Computed values

Task: estimate the PBE0-D3(BJ) result for the gas-phase reaction [LiMe]2 → 2 LiMe.
Answer: molar reaction entropy Δ_rS_m at 298 K and 1 bar 113 J/(mol K)

Q: What does ωB97X-D3(BJ) give for the gas-phase addition RuOF4 + N2H4 → Ru(NH2NH)(OH)F4 (remark: spin-contaminated)?
A: The reaction entropy change ΔS at 298 K and a pressure of 1 bar is -138.7 J/(mol K) and the ΔZPE_rxn is -1.0 kJ/mol.

Task: estimate the ωB97X-D3(BJ) result for the gas-phase protolysis Co(tmeda)Cl2 + (CH3)2NNH2 → Co(CH3N(CH3)NH)(tmeda)Cl + HCl (tmeda: tetramethylethylenediamine).
Answer: reaction entropy change ΔS at 298 K and a pressure of 1 bar -34.5 J/(mol K) and ΔZPE_rxn -15.7 kJ/mol

Q: What does ωB97X-D3(BJ) give for the gas-phase protolysis Ru(CH3)Cp(CO)2 + HBr → RuCpBr(CO)2 + CH4?
A: The reaction entropy change ΔS at 298 K and a pressure of 1 bar is -4.4 J/(mol K) and the ΔZPE_rxn is 7.2 kJ/mol.